First-principles data

With MACE-MPA-0 (machine-learned potential), we obtain for MoNbAs4 [P2/c, monoclinic] (2 + 2 superlattice) a Hill-averaged shear modulus GH of 77.97 GPa, a Hill-averaged Young's modulus of 198.2 GPa, a νH of 0.271, an isotropic aggregate VP of 5.677 km s⁻¹, a polycrystalline transverse sound velocity of 3.181 km s⁻¹ and a θD from elastic constants of 405.6 K.

With HSE06 hybrid DFT, we obtain for VPdIr2Pt2 [Cm] (2 + 2 superlattice) a density of states within about 0.4 eV of the Fermi energy of 0.784 states/eV per atom.